Simulation summary

At the r2SCAN+rVV10 level, TaPtS5 (space group Cmcm) shows a bulk modulus of 49 GPa.
According to r2SCAN+rVV10, C9H11AlO2Se (space group P-1) has a bulk modulus of 10 GPa.
According to r2SCAN meta-GGA, W5Ta2Ti (space group I4/mmm) has a bulk modulus of 258 GPa.
According to r2SCAN meta-GGA, Ca2CuZn (space group Amm2) has a bulk modulus of 37 GPa.
At the r2SCAN+U level, VMn3O8 (space group Cmc21) shows a bulk modulus of 152 GPa.
According to r2SCAN meta-GGA, InPd2Hf2Sb (space group I-42d) has a bulk modulus of 131 GPa.
According to r2SCAN meta-GGA, In2Ba3O6 (space group I4/mmm) has a bulk modulus of 100 GPa.
According to r2SCAN meta-GGA, Pt6FeCr (space group P4/mmm) has a bulk modulus of 240 GPa.
At the r2SCAN meta-GGA level, Fe2Mn (space group C2/m) shows a bulk modulus of 116 GPa.
According to r2SCAN meta-GGA, InPd2Dy2 (space group P4/mbm) has a bulk modulus of 94 GPa.
According to r2SCAN+rVV10, C5H5BrCuN3O2 (space group P21/c) has a bulk modulus of 18 GPa.
According to r2SCAN meta-GGA, Zn6CuPtBa2 (space group R-3m) has a bulk modulus of 62 GPa.